Calculated properties

[RPBE//rev-vdW-DF2] reaction Al(MeCp)I2* → AlI2* + (MeCp)* on Al/Sc-terminated Al3Sc(111): activation barrier from the adsorbed reactant = 0.14 eV, energy of the transition state relative to the gas-phase reactant = -0.67 eV
[r2SCAN+rVV10] one ruthenium atom on a free-standing graphene sheet with a double-vacancy defect, adsorption geometry, 70-atom sheet under periodic boundary conditions: work function (on the atom's side) = 4.16 eV
[r2SCAN+rVV10//rev-vdW-DF2] reaction Ir(EtCp)(cod)* + O* → Ir(cod)* + cyclo[C(CH2CH3)(O)CHCHCHCH]* on Ir(111) precovered with 5.0 O per nm², 1.61 nm² cell, cod: 1,5-cyclooctadiene (remark: the same calculation in rev-vdW-DF2 missed its lab check on clean surfaces' barriers; only an estimate, as no saddle converged; DFT didn't follow the whole path): activation barrier from the separately adsorbed reactants = 1.93 eV
[harmonic transition-state theory on optB88-vdW//rev-vdW-DF2] elementary step SiO* → O* + Si* on the Si-terminated Mo₅Si₃(110) slab (remark: the same calculation in rev-vdW-DF2 missed its lab check on barriers): log10 of the forward rate constant in s⁻¹ (200 °C) = 8.2, log10 of the forward rate constant in s⁻¹ (300 °C) = 9.0, log10 of the forward rate constant in s⁻¹ (400 °C) = 9.6, log10 of the backward rate constant in s⁻¹ (300 °C, per site at unit coverages) = 8.0, log10 of the reaction probability per collision from the gas (300 °C) = 0.0
[PBEsol] Si(001)-2×1 with all other surface sites capped by H, band of the Ge-N stretch of NH2 bonded to Ge (mixed with the wag of NH2 bonded to Ge; the higher in wavenumber of 2 such; one mode per cell) at the reacting site after the step NH3(g) → NH2* + H* (at the two atoms of one dimer (bare Ge and bare Ge)), simulation cell of 2.4 nm² (remark: not checked against measurements; the product may have lower forms): infrared intensity (per cell, field normal to the surface) = 0.1 km/mol
[LAK on r2SCAN geometries] amorphous InGaO_x (In/Ga = 1/1), O vacancy (charge +1; the missing O was bonded to 1 In and 2 Ga; nearest metals Ga at 1.7 Å, In at 1.9 Å, Ga at 2.5 Å, Ga at 3.3 Å and In at 3.4 Å) (remark: not checked against measurements; a learned potential made the glass; this form is never the stable one in HSE06): standard deviation of the whole ESR pattern from In, Ga and H hyperfine splittings = 209.2 mT, standard deviation of the whole ESR pattern from In, Ga and H hyperfine splittings (without the nucleus that adds most) = 32.5 mT, participation ratio of the spin (as a share of a cell of about 180 atoms) = 0.045
[PBE0-D3(BJ)] gas-phase reaction Cu(nacnac)(PEt3) → Cu(nacnac) + PEt3, nacnac: N,N'-dimethyl-2,4-pentanediiminato (remark: this method missed its lab check): bond dissociation enthalpy at 298 K = 154.0 kJ/mol, reaction entropy at 298 K and 1 bar = 175 J/(mol K)
[RPBE ΔSCF on r2SCAN+rVV10 geometries] gaseous bis(diethylamino)silane (SiH2(NEt2)2), C atom (bonded to 3 H and C; one of 4 alike), isolated molecule: core-level C 1s binding energy (from the vacuum level, calibrated to one measured line) = 290.15 eV, core-level C 1s binding-energy shift (relative to C bonded to 4 H in gaseous CH4) = -0.69 eV